DFT results

Compound; Space group; System; lab value; Functional; Remark; Electron affinity χ [eV]
Sr2MnMoO6; P21/c; (001) surface, ending in O over 2 Sr, from the bulk band edges; -; r2SCAN+U; -; 1.7
BaLa2PtO5; P4/mbm; (100) surface, ending in La over 2 O, from the bulk band edges; -; DFT (r2SCAN); The ionisation energy lies outside the usual range, so it may be wrong; -1.3
cubic perovskite CsHgF3; Pm-3m; (100) surface, ending in half a plane of CsF over HgF2, from the bulk band edges; -; hybrid DFT (HSE06); -; 3.8
Ba2Cd(BO3)2(20-1); C2/m, monoclinic; outermost layer O, subsurface B, from the bulk band edges; -; hybrid DFT (HSE06); -; 1.3
Ba4YSbO8(010); Cmmm, orthorhombic; outermost layer O, subsurface Ba2O, from the bulk band edges; -; hybrid DFT (HSE06); -; -0.1
LiSiB6(010); Cmce, orthorhombic; outermost layer Li, subsurface Si, from the bulk band edges; -; hybrid DFT (HSE06); -; 4.0
C13H10CdFNO5; P-1; (011) surface, ending in H over CH2, from the bulk band edges; -; hybrid DFT (HSE06); -; 2.6
SnGeO3(100); P2_1/c, monoclinic; outermost layer O, subsurface Ge, from the bulk band edges; -; r2SCAN+rVV10; -; 3.9
sillimanite (Al2SiO5); -; (210) surface plane, outermost layer half a plane of AlO, subsurface half a plane of O, half a plane of O, half a plane of SiO2, half a plane of Al, half a plane of SiO2, half a plane of O, half a plane of O, AlO, Al, half a plane of AlO and O, from the bulk band edges; -; DFT (r2SCAN); -; 2.0
Ca2Mg2As3(010); C2/m, monoclinic; outermost layer Ca2Mg2As3, subsurface Ca2Mg2As3, from the bulk band edges; -; hybrid DFT (HSE06); -; 3.2
Cu2CdSiTeS3; Cm; (111) surface, ending in Cu over S, from the bulk band edges; -; DFT (r2SCAN); -; 4.2
K(H2SO4)(HSO4); P21/c; (011) surface, ending in H over 2 O and H, from the bulk band edges; -; DFT (r2SCAN); -; 0.9
Gd2NiO4(110); I4/mmm, tetragonal; outermost layer half a plane of O, subsurface Gd2NiO2, from the bulk band edges; -; r2SCAN+U; -; 3.2
Ga2Si2O7(001); P2_1/c, monoclinic; outermost layer half a plane of O, subsurface GaO, from the bulk band edges; -; DFT (r2SCAN); -; 4.6
NH4AgMoS4(100); I-4, tetragonal; outermost layer S, subsurface S and H, from the bulk band edges; -; hybrid DFT (HSE06); -; 4.4
CuInS2(110); Pna2_1, orthorhombic; outermost layer CuS, subsurface S, from the bulk band edges; CuInS2 (chalcopyrite, I-42d): electron affinity 4.04 eV; hybrid DFT (HSE06); -; 4.9